Simulation summary

Task: estimate the r2SCAN result for CoPd2PtSe6 (space group R-3).
Answer: density of states within about 0.4 eV of the Fermi level 0.520 states/eV per atom, shear modulus (Hill average) 27.90 GPa, Young's modulus (Hill average) 74.19 GPa, elastic constant C11 135.9 GPa, elastic constant C12 62.82 GPa and elastic constant C13 52.58 GPa

Q: What does r2SCAN+SOC give for the (0001) surface of TaZn3 (space group P63/mmc) (15.5 Å film)?
A: The surface energy is 1.90 J/m2.